AlN:Y (16.7 cat%), layered hexagonal structure with the layers fixed flat, Al40Y8N48 SQS supercell, one configuration, coherent with wurtzite (0001) at 0% biaxial strain by r2SCAN+rVV10 (remark: not checked against measurements) -> unit-cell dimension a 3.224 Å, unit-cell edge c 4.668 Å
dissociation of adsorbed SiClN(CH3)2 into SiN(CH3)2* and Cl* on Si-terminated t-MoSi2(112) (tetragonal) by harmonic transition-state theory on optB88-vdW//rev-vdW-DF2 (remark: the same calculation in rev-vdW-DF2 missed its lab check on barriers) -> log10(kf/s⁻¹) at 200 °C 8.0, log10(kf/s⁻¹) at 300 °C 8.8, log10(kf/s⁻¹) at 400 °C 9.4, base-10 logarithm of the per-site reverse rate constant in s⁻¹ at 300 °C and unit coverages 7.3
bare Co(0001), Cl atom (in ClMoO2; bonded to Mo, and to Co of the surface) of reacted MoO2Cl2 (split into ClMoO2 (on Co) and Cl (on Co)), coverage 1.19 per nm² by r2SCAN on r2SCAN+rVV10 geometries (remark: other products may be lower) -> Bader effective charge of chlorine in the ground state -0.55 e, final-state partial charge on Cl from Bader analysis, including the charge of the core hole -0.02 e, change in adsorbate Bader electron population from the ground state to the core-hole state (overestimates electron transfer) 0.72
restructured model of amorphous Si3N4 containing NH2 and NH, recoil ejection of NH from the surface, individual trajectory after a 10.53 eV surface-normal kick toward the vacuum on NH as a whole, linked to the slab by 2 N–Si bonds, its N located 2.12 Å below the uppermost atom, 1.16 nm² cell at 0 K by r2SCAN molecular dynamics (remark: a learned potential made the glass) -> potential energy change at 57.8 fs 8.26 eV, potential energy change at 72.8 fs 8.45 eV, potential energy change at 87.8 fs 8.44 eV